Computed values

Cu (111), bare, inhibitor layer of butylsilane (bound by SiH3(nBu) → SiC4H11* + ½ H2), supercell area of 1.48 nm² / RPBE//r2SCAN+rVV10 (remark: r2SCAN+rVV10 missed its lab check on layers' densities and losses) / reaction energy per added molecule (from 4 to 4.7 per nm²) -0.22 eV / reaction energy per added molecule (from 4.7 to 5.4 per nm²) 1.60 eV
OH-terminated amorphous SiO2 (4.1 OH nm⁻²), inhibitor layer of octylphosphonic acid (bound by OctPO3H2 + OH* → PC8H18O3* + H2O), supercell area of 1.45 nm² / HSE06-D3(BJ)//r2SCAN+rVV10 (remark: r2SCAN+rVV10 missed its lab check on layers' densities and losses; one patch of a glass that a learned potential made; the slab has a lower form) / reaction energy per added molecule (from 0 to 0.7 per nm²) -1.34 eV / reaction energy per added molecule (from 0.7 to 1.4 per nm²) -1.05 eV / reaction energy per added molecule (from 1.4 to 2.1 per nm²) -0.81 eV / reaction energy per added molecule (from 2.1 to 2.8 per nm²) -1.00 eV / reaction energy per added molecule (from 2.8 to 3.4 per nm²) -0.48 eV / reaction energy per added molecule (from 3.4 to 4.1 per nm²) -0.86 eV
bare monoclinic HfO2(-111) substrate, ordered monolayer of the amine C12H27N (R-NH2 → RNH2*, R = dodecyl) / r2SCAN+rVV10 on rev-vdW-DF2 geometries (remark: not checked against measurements; a small difference, which magnifies errors) / reaction energy per added molecule (on going from 2.29 to 4.58 per nm², negative if favourable) -1.7 eV